Computed values

crystal  space group  system  theory  remark  result
Ni2AuZn  -  (100) thin film, film thickness ~8 Å, plane indexed on the ordered lattice, Pt replacing the outermost Au atoms  DFT (PBEsol)  -  spin polarisation near the Fermi level -26.02 %
ReGe5N6O3  P1  far pair  r2SCAN meta-GGA  -  calculated widest gap near the Fermi level 1.933 eV; calculated gap between filled and empty levels 0.600 eV
SrMg3Cu8  P3m1, no. 156  Mn_Mg (next to 12 Cu and 4 Mg), site fraction 1/9  MACE-MPA-0 (machine-learned potential)  -  substitution energy 0.84 eV
KCrO2  P63/mmc  (11-20) surface, 4.6 Å film  r2SCAN+rVV10  not the ground state  electron affinity 1.66 eV
Ti2Nb3N5  I4/mmm, no. 139  -  DFT (PBEsol)  -  lowest optical phonon at the zone centre (negative if imaginary) 107.0 cm⁻¹
CoNi2InSb  P-6m2, no. 187  neutral Ni_Sb, relative to the pure elements, supercell of 30 atoms  DFT (PBEsol)  -  formation energy 1.85 eV
TiPtCoCu  P21/m  -  HSE06 hybrid DFT  -  calculated band gap 0.00 eV
MgBeZnTe3  P3m1  (11-20) surface, 4.2 Å film  r2SCAN meta-GGA  -  electron affinity 3.35 eV